crystal & case & theory & result \\
\hline
the gas-phase reaction Mo(C2H4)(CO)5 → Mo(C2H4)(CO)4 + CO & - & PBE0-D3(BJ) & Mo-C distance to the leaving ligand in the reactant 2.044 Å; total Wiberg-Mayer bond order to the leaving ligand 0.79; relaxed force constant of the bond that breaks 214 N/m; Bader charge on the leaving ligand in the reactant -0.23 e; electronic dissociation energy to unrelaxed fragments 189 kJ/mol \\
gas-phase reaction Mo(CO)5(PMe3) → Mo(CO)4(PMe3) + CO & - & PBE0-D3(BJ) & Mo-C distance to the leaving ligand in the reactant 2.038 Å; total Wiberg-Mayer bond order to the leaving ligand 0.83; relaxed force constant of the bond that breaks 215 N/m; Bader charge on the leaving ligand in the reactant -0.28 e; electronic dissociation energy to unrelaxed fragments 201 kJ/mol \\
gas-phase reaction Mo(C2Me2)(CO)5 → Mo(CO)5 + butyne & C2Me2: 2-butyne, butyne: 2-butyne & PBE0-D3(BJ) & Mo-C distance to the leaving ligand in the reactant 2.476 Å; total Wiberg-Mayer bond order to the leaving ligand 0.41; Bader charge on the leaving ligand in the reactant 0.01 e; electronic dissociation energy to unrelaxed fragments 142 kJ/mol \\
gas-phase reaction Mo(CO)3 → Mo(CO)2 + CO & - & PBE0-D3(BJ) & Mo-C distance to the leaving ligand in the reactant 1.895 Å; total Wiberg-Mayer bond order to the leaving ligand 1.38; relaxed force constant of the bond that breaks 355 N/m; Bader charge on the leaving ligand in the reactant -0.35 e; electronic dissociation energy to unrelaxed fragments 286 kJ/mol \\
gas-phase reaction MoEt4 → MoEt3 + Et & - & PBE0-D3(BJ) & Mo-C distance to the leaving ligand in the reactant 2.097 Å; total Wiberg-Mayer bond order to the leaving ligand 0.90; relaxed force constant of the bond that breaks 213 N/m; Bader charge on the leaving ligand in the reactant -0.39 e; electronic dissociation energy to unrelaxed fragments 286 kJ/mol \\